{"compound": "a-SiO2 (1.4 free OH nm⁻²)", "system": "etch step (*O)2SiF2 + HF(g) + NH3(g) → (*O)SiF3 + *OH + NH3(g) (HF breaking the Si-O back bond, with NH3 as the proton's relay; once the site has reacted with 1 HF), Si site with initial bond lengths Si-F 1.58, 1.58 Å and Si-O 1.59, 1.60 Å, breaking the 1.60 Å bond, 1.45 nm² cell", "method": "RPBE//r2SCAN+rVV10", "remark": "r2SCAN+rVV10 missed its lab check on barriers; a better way to the gas may need less; a higher saddle may lie on the way; no saddle was found; one patch of a glass that a learned potential made; one site of one small amorphous model; the surface is metastable, as it has a lower form", "activation barrier (from the start of the path) [eV]": 0.29}
{"compound": "substitutional Mn on Sc sites at the Al3Sc(111)/TiN(111) interface (Ti-terminated TiN)", "system": "Sc-site substitutional solute 3.6 Å off the interface plane, 1 solute per 0.87 nm², 1:4 surface-cell ratio, 0° in-plane rotation, TiN under -3.4% and -3.4% strain", "method": "r²SCAN", "remark": "not checked against measurements; an idealized interface, with no sites tried inside the TiN", "segregation energy from a substitutional site in bulk Al3Sc (negative if bound) [eV]": 0.04}